When Ru migration by the vacancy mechanism in Ta2N (P-31m) (on Ta's site, paired with a vacancy of Ta) is calculated with DFT (r2SCAN) (remark: this method missed its lab check), the activation energy for diffusion with a frozen-in vacancy concentration is 2.83 eV.
When a Ga atom (bonded to 5 O; to 4 O without the defect; 3.25 Å from the defect) at an O vacancy holding one H (charge -1; as H on metal; the missing O was bonded to 2 In and 1 Zn; nearest metals Zn at 1.4 Å, Ga at 1.5 Å, In at 2.4 Å, Zn at 2.9 Å and Zn at 3.5 Å) in a-InGaZnO4 (cooling rate 3 K/ps) is calculated with HSE06 on r2SCAN geometries (remark: such values missed their lab check; a learned potential made the glass; metals trap two of the electrons, and in HSE06 such forms are almost never as stable as charge +1), the gallium-71 quadrupolar coupling C_Q is 12.7 MHz.
We ran DFT-PBEsol on the asymmetric 52.2° grain boundary (5 -11 3)/(-5 -9 7) (Σ31) in bcc Mo (remark: not checked against measurements) and found that its grain boundary energy is 1.98 J m-2.
We ran DD-r2SCAN on an O vacancy defect (Vac_O) in ordered Hf0.5Zr0.5O2 (Pc) (O site, 2 Hf + 2 Zr neighbours at a mean 2.19 Å, net moment 1 μB at charge +1 and 0 μB at charge 0, metastable form at charge +1) and found that its total mass-weighted distortion ΔQ (+1/0) is 2.79 amu^½ Å and its maximum displacement of any atom between the q = +1 and q = 0 geometries is 0.11 Å.
When the gas-phase dissociative electron attachment e⁻ + CoCl(tmeda) → Co(tmeda)⁻ (as loosely held pieces) + Cl (tmeda: tetramethylethylenediamine) is calculated with PBE0-D3(BJ)//ωB97X-D3(BJ) (remark: not checked against measurements), the 0 K thermochemical limit for the reaction is 4.87 eV.
We ran transition-state theory on optB88-vdW//r2SCAN+rVV10 on tricarbonyl(1,3-cyclohexadiene)ruthenium adsorbed on a full inhibitor layer of acetic acid (bound by AcOH + OH* → C2H3O2* + H2O; 3.4 per nm²), less one molecule per cell, on non-crystalline SiO2 with 4.1 surface OH groups per square nanometer (A = 1.45 nm², P = 10 Pa) (remark: not checked against measurements; one patch of a glass that a learned potential made; the slab has a lower form; with estimated vibrations) and found that its log₁₀ of the equilibrium fractional surface coverage of the undissociated molecule at 250 °C, reactions excluded is -6.7.
We ran HSE06 on r2SCAN+rVV10 geometries on zb-Al0.75Sc0.25N with 12.5% of the cations replaced by Ca and 4.17% of the N sites left vacant for charge compensation (fully relaxed Al30Sc12Ca6N46 supercell, one special quasi-random structure) (remark: not checked against measurements) and found that its relative energy with respect to the wurtzite phase is 125.4 meV per formula unit.
We ran RPBE on rescaled r2SCAN geometries on a free-standing (100) slab, 0.75 nm thick, of ruthenium aluminide (RuAl) (Pm-3m) (conduction along [011] at 300 K, ordered array of 5.6 chlorine adatoms per nm² on the upper face of 5 atomic layers ending in aluminum on both sides) (remark: not checked against measurements) and found that its width-normalized ballistic conductance at ΔE_F = -0.2 eV is 8.15 G₀/nm, its width-normalized ballistic conductance at ΔE_F = -0.1 eV is 7.25 G₀/nm, its width-normalized ballistic conductance at ΔE_F = +0.1 eV is 4.94 G₀/nm and its width-normalized ballistic conductance at ΔE_F = +0.2 eV is 5.08 G₀/nm.
When Ce-doped tetragonal Hf0.5Zr0.5O2 (P42/nmc) with 18.8% of the cation sites substituted (fully relaxed Hf13Zr13Ce6O64 supercell, one special quasi-random structure) is calculated with HSE06 on r2SCAN+rVV10 geometries (remark: not checked against measurements; the tetragonal cell is distorted, and is tetragonal only on average), the theoretical bandgap energy (counting any defect levels) is 3.81 eV.
We ran LAK on r2SCAN geometries on a Zn atom (neighbours O at 1.88, 1.96, 2.03 and 2.06 Å; nearest metal Zn at 2.80 Å; 2.29 Å from the defect) at an O vacancy (charge +1; the missing O was bonded to 1 Ga and 3 Zn; nearest metals Zn at 1.8 Å, Zn at 2.1 Å, Zn at 2.3 Å, Ga at 2.7 Å and Zn at 2.9 Å) in amorphous InGaZnO_x (In/Ga/Zn molar ratio 1/3/6) (remark: not checked against measurements; a learned potential made the glass; the isotropic part lacks core polarization; this form is never the stable one in HSE06) and found that its isotropic ⁶⁷Zn hyperfine coupling constant is -6.6 MHz, its ⁶⁷Zn hyperfine principal value (smallest in magnitude) is -5.8 MHz, its ⁶⁷Zn hyperfine principal value (intermediate in magnitude) is -6.6 MHz and its largest-magnitude principal component of the zinc-67 hyperfine interaction is -7.4 MHz.
When an isolated pair of neutral Ne and Xe atoms (lowest electronic state found, relative to the separate atoms) is calculated with scalar-relativistic PBE0 (remark: the same calculation in r2SCAN missed its lab check on noble gases' repulsion below 80 eV), the potential energy of interaction with the atoms 0.5 Å apart is 1049.2 eV, the potential energy of interaction with the atoms 0.6 Å apart is 612.1 eV, the potential energy of interaction with the atoms 0.7 Å apart is 382.8 eV, the potential energy of interaction with the atoms 0.8 Å apart is 241.0 eV, the potential energy of interaction with the atoms 0.9 Å apart is 150.6 eV and the potential energy of interaction with the atoms 1 Å apart is 95.45 eV.
When the gas-phase dissociative ionization e⁻ + SiH2BrI → SiH2I + Br⁺ + 2 e⁻ is calculated with PBE0-D3(BJ)//ωB97X-D3(BJ) (remark: not checked against measurements), the 0 K thermochemical limit for the reaction is 15.54 eV.